{"compound": "hydroxylated ZrO2 (monoclinic) (001), 7.5 bridging OH/nm^2", "system": "reaction O-H* + Zr(NMe2)4 → O-Zr(NMe2)3* + HNMe2 (first ligand exchange), surface supercell of 1.07 nm²", "method": "rev-vdW-DF2//r²SCAN+rVV10", "remark": "not checked against measurements", "reaction energy for the lowest-energy site found, between separated reactants and separated products [eV]": -2.37}
{"compound": "bixbyite In2O3", "space_group": "Ia-3", "system": "Se(O)", "method": "r²SCAN with HSE06 band edges", "remark": "the host's gap may be too narrow", "(2+/0) level relative to the valence band maximum [eV]": 1.65, "(2+/0) level's depth below the conduction band minimum [eV]": 0.95}
{"compound": "bare Mo(110)", "system": "ordered monolayer of the carboxylic acid C13H10O2 (R-COOH → RCOO* + ½ H2, R = biphenyl-4-yl), 4.77 molecules per nm², 2 per cell", "method": "rev-vdW-DF2", "remark": "this kind of calculation missed its lab check", "molecular layer thickness, taken as the vertical distance from the uncoated surface's top atom to the layer's top atom, H not counted [Å]": 11.2}
{"compound": "methyl-terminated amorphous SiO2 with residual OH (2.8 Si-CH3 and 1.4 OH per nm²), a model of SiOCH", "system": "bis(cyclopentadienyl)dimethylhafnium adsorbed, cell footprint 1.45 nm², gas pressure set to 10 Pa", "method": "transition-state theory on ωB97M-V//r²SCAN+rVV10", "remark": "not checked against measurements; one patch of a glass that a learned potential made; the slab may have a lower form", "log10 of the equilibrium site occupancy (fraction of sites) by the intact molecule at 250 °C, neglecting reactions": -7.1}
{"compound": "orthorhombic MoN", "space_group": "Pnma", "system": "Co dissolved, chemical potentials bounded by the elemental phases or spontaneous vacancy formation, competing compounds not considered", "method": "PBEsol on r²SCAN geometries", "remark": "not checked against measurements; the perfect host can distort, which makes this less sure; this route is in doubt", "Q_int (equilibrium, Mo-rich, from the most stable site) [eV]": 5.19, "Q_int (equilibrium, N-rich, from the most stable site) [eV]": 6.26}
{"compound": "the gas-phase reaction WHF3 → WF2 + HF", "method": "CCSD(T)//PBE0-D3(BJ)", "remark": "not checked against measurements; spin-orbit coupling is treated only roughly; a ground state's spin is unsure", "ΔrH(298 K) [kJ/mol]": 230.0}
{"compound": "the gas-phase dissociative ionization e⁻ + C5Me5H → C10H15 (SMILES [CH2]C1=C(C)C(C)C(C)=C1C) + H⁺ + 2 e⁻", "system": "parent molecule: pentamethylcyclopentadiene", "method": "PBE0-D3(BJ)//ωB97X-D3(BJ)", "thermochemical threshold Eth(0 K) [eV]": 17.09}
{"compound": "gaseous GeMeI2", "system": "name: diiodo(methyl)germanium", "method": "CCSD(T)//ωB97X-D3(BJ)", "remark": "not checked against measurements; probably a little low, as the bonds to iodine come out too short", "vertical electron affinity [eV]": 2.25, "VDE (anion) [eV]": 3.54}